First-principles data

Formula  Case  Theory  Remark  Result
Al(CH3)2Cl* dissociation to Al(CH3)Cl* and CH3* on Al-precovered, Al-terminated Al3Ti(110) (17.1 added atoms/nm²)  1.4 nm² cell  harmonic transition-state theory on optB88-vdW//rev-vdW-DF2  the same calculation in rev-vdW-DF2 missed its lab check on clean surfaces' barriers; the barrier may be too high, as the path starts above the reactants' lowest state; may be too fast, as any rise to the separated fragments isn't counted  log10 k_fwd (s⁻¹) at 200 °C 7.2; log10 k_fwd (s⁻¹) at 300 °C 8.1; log10 k_fwd (s⁻¹) at 400 °C 8.7; log10 of the reactive sticking probability at 300 °C -0.4
amorphous In-Ga-Zn oxide (In:Ga:Zn = 2:1:3)  Zn atom (bonded to 4 O; 3.17 Å from the defect) at interstitial H (charge +1; as a hydroxyl; nearest metals Zn at 2.4 Å, Zn at 2.5 Å, Zn at 2.6 Å, Ga at 2.9 Å and Zn at 3.2 Å)  r2SCAN meta-GGA  such values missed their lab check; a learned potential made the glass; includes a lasting rearrangement of the glass  ⁶⁷Zn quadrupolar coupling constant C_Q -20.7 MHz; EFG asymmetry parameter η 0.46
net reaction Ni(PF3)4(g) + SiH2Cl2(g) = NiSi(s) + 4PF3(g) + 2HCl(g)  -  r2SCAN+rVV10//rev-vdW-DF2  this method missed its lab check, putting depositions too far uphill  thermodynamic driving force as ΔG of reaction at 200 °C, each gas at 1 bar 0.02 eV; thermodynamic driving force as ΔG of reaction at 300 °C, each gas at 1 bar -0.57 eV; thermodynamic driving force as ΔG of reaction at 400 °C, each gas at 1 bar -1.16 eV
amorphous HfO2 with 6.7 F per nm²  surface Hf atom (bonded to 5 O and F, and to O of the adsorbate; 3.3 Å below the adsorbate-free surface's top heavy atom) beside intact adsorbed acetylacetone (enol), coverage 0.84 per nm²  r2SCAN on r2SCAN+rVV10 geometries  one small patch, and a learned potential made the glass; the surface is metastable, as it has a lower form  Bader charge on Hf in the ground state 2.67 e; Bader charge on Hf in the core-hole state, including the charge of the hole 2.81 e